Simulation summary

a-(GeO2)0.39(BaO)0.37(SiO2)0.24 was studied in r²SCAN+rVV10 (remark: a learned potential made the glass), where its harmonic vibrational heat capacity per unit mass at 500 K equals 0.506 J/g·K and its harmonic vibrational heat capacity per unit mass at 600 K equals 0.527 J/g·K.